Computed values

Ga₃Mg₃Zn₂ in Cmcm by DFT (r2SCAN) => ε1 at 633 nm -13, imaginary relative permittivity (2nk) at 633 nm 30
CsTeTl in C2/m by r2SCAN+rVV10 => principal component of the electric field gradient at the tellurium site -10.5 ×10²¹ V/m², electric field gradient asymmetry η at the tellurium nucleus 0.10
PtRhRu₄ in C2/m by DFT (r2SCAN) => 4d orbital population per Ru atom (occupied states) 7.1, ruthenium 4d band centre (filled states only, Fermi level at zero) -3.07 eV, 4d orbital population per Rh atom (occupied states) 8.1, rhodium 4d band centre (filled states only, Fermi level at zero) -3.12 eV, 5d orbital population per Pt atom (occupied states) 8.8, platinum 5d band centre (filled states only, Fermi level at zero) -4.28 eV
CoCs₂F₆Sr in Fm-3m by r2SCAN+U => spacing between the uppermost valence band and the next one of like spin 0.00 eV, splitting between the highest spin-up and highest spin-down valence states 0.86 eV
FeMnP₂Sr in I-4m2 by DFT (r2SCAN) => mean Mn spin moment together with the spin it induces in its surroundings 3.63 μB, mean Fe spin moment together with the spin it induces in its surroundings 2.65 μB
AsFeO₆Sr₂ in Fm-3m by hybrid DFT (HSE06) => calculated bandgap energy 3.3 eV
Ca₄Pd₄Sn₃ in C2/c by DFT (r2SCAN) => 4d orbital population per Pd atom (occupied states) 9.5, palladium 4d band centre (filled states only, Fermi level at zero) -3.12 eV, 5s orbital population per Sn atom (occupied states) 1.5, tin 5s band centre (filled states only, Fermi level at zero) -7.62 eV, 5p orbital population per Sn atom (occupied states) 3.5, tin 5p band centre (filled states only, Fermi level at zero) -2.42 eV
HgI₂O₂Sr₂ in C2/m by DFT (r2SCAN) => r2SCAN band gap without spin-orbit coupling 3.27 eV
Nb₂Rh₅Zr in Pbam by DFT (r2SCAN) => 4d-projected local density of states at the Fermi level per eV per zirconium atom 0.87, 4d-projected local density of states at the Fermi level per eV per niobium atom 0.85, 4d-projected local density of states at the Fermi level per eV per rhodium atom 0.47
CoPt₂Te₆ in P-31m by r2SCAN+rVV10 => 5p orbital population per Te atom (occupied states) 4.1, tellurium 5p band centre (filled states only, Fermi level at zero) -3.63 eV
LuICl2 in C2/m by r2SCAN+rVV10 shifted to the HSE06 gap => long-wavelength limit of the optical refractive index n∞ 1.89, electronic dielectric constant 3.57, refractive index at 589 nm 1.94, birefringence in the long-wavelength limit 0.092, birefringence at 589 nm 0.108, Abbe number (νd) 28
CdO₂S₂Sr₂Zn in P3m1 by DFT (r2SCAN) => E_hull 4 meV/atom, E_coh per atom 4.19 eV/atom, calculated density 4.57 g/cm^3